crystal & space group & system & functional & remark & result \\
\hline
ordered Ba$_{0.75}$Sr$_{0.25}$Au & Im$\bar{3}$m, no. 229 & - & OFR2 & - & N(E) within ~0.4 eV of E$_{F}$ 0.747 states/eV per atom \\
Ba$_{2}$Pt$_{3}$PdZn$_{4}$ & P$\bar{4}$m2, no. 115 & neutral interstitial H ($\mathrm{H_{i}}$), 30 atoms per supercell & HSE06 hybrid DFT & - & N(E) within ~0.4 eV of E$_{F}$ 0.278 states/eV per atom \\
Ni$_{6}$Zn$_{2}$C & Fm$\bar{3}$m, no. 225 & neutral missing Zn atom ($\mathrm{V_{Zn}}$), 36 atoms per supercell & HSE06 hybrid DFT & - & N(E) within ~0.4 eV of E$_{F}$ 0.280 states/eV per atom \\
SnSi3 & Pm & Pb substituting for Sn (site 3 of 3), 1 in 6 & HSE06 hybrid DFT & - & N(E) within ~0.4 eV of E$_{F}$ 0.091 states/eV per atom \\
ZrI$_{2}$Cl & Ama2, no. 40 & - & rVV10 & - & N(E) within ~0.4 eV of E$_{F}$ 0.590 states/eV per atom \\
Zr$_{3}$C$_{2}$S & P6$_{3}$/mmc, no. 194 & neutral missing C atom ($\mathrm{V_{C}}$), 48 atoms per supercell & HSE06 hybrid DFT & - & N(E) within ~0.4 eV of E$_{F}$ 0.227 states/eV per atom \\
LaCoC & P42/mmc & neutral Co vacancy, 24-atom cell & DFT-LDA & - & N(E) within ~0.4 eV of E$_{F}$ 0.703 states/eV per atom \\
RhSn$_{4}$ & C2/m, no. 12 & neutral missing Sn atom ($\mathrm{V_{Sn}}$), 30 atoms per supercell & DFT (PBEsol) & - & N(E) within ~0.4 eV of E$_{F}$ 0.446 states/eV per atom \\
Zr4Zn2InGa & Cmmm & - & r2SCAN meta-GGA & - & N(E) within ~0.4 eV of E$_{F}$ 0.656 states/eV per atom \\
Pd$_{5}$Si & Cmcm, no. 63 & neutral missing Pd atom ($\mathrm{V_{Pd}}$) (next to 11 Pd and 1 Si), 36 atoms per supercell & TM & - & N(E) within ~0.4 eV of E$_{F}$ 0.738 states/eV per atom \\
NbPd$_{9}$Ag$_{2}$ & P4/mmm, no. 123 & neutral antisite Ag on the Pd sublattice ($\mathrm{Ag_{Pd}}$) (site 2 of 4), 24 atoms per supercell & HSE06 hybrid DFT & - & N(E) within ~0.4 eV of E$_{F}$ 0.450 states/eV per atom \\
CaYPd$_{6}$ & P4/mmm, no. 123 & neutral missing Ca atom ($\mathrm{V_{Ca}}$), 32 atoms per supercell & r2SCAN meta-GGA & - & N(E) within ~0.4 eV of E$_{F}$ 0.713 states/eV per atom \\
BaInP & P4/nmm & neutral In-on-Ba antisite, 24-atom cell & HSE06 hybrid DFT & doubtful: the average over energy may be far from the value at the Fermi level itself, and can even change the other way & N(E) within ~0.4 eV of E$_{F}$ 0.218 states/eV per atom \\
Sc$_{4}$Ru$_{3}$Ga & R$\bar{3}$m, no. 166 & neutral missing Ru atom ($\mathrm{V_{Ru}}$) (8-fold site), 32 atoms per supercell & DFT (PBEsol) & - & N(E) within ~0.4 eV of E$_{F}$ 0.522 states/eV per atom \\
Pt$_{4}$NaNi$_{11}$ & Amm2, no. 38 & close dopant pair & DFT (PBEsol) & - & N(E) within ~0.4 eV of E$_{F}$ 1.412 states/eV per atom; spin polarization near E$_{F}$ -51.30 %; net spin magnetization integrated over the cell 17.16 μB; maximum site-projected spin moment 0.800 μB; energy of the pair relative to the two isolated defects -0.382 eV \\
1T-PdTe$_{2}$ & - & Pd-site In ($\mathrm{In_{Pd}}$), 1-in-9 replacement & HSE06 hybrid DFT & - & N(E) within ~0.4 eV of E$_{F}$ 0.408 states/eV per atom \\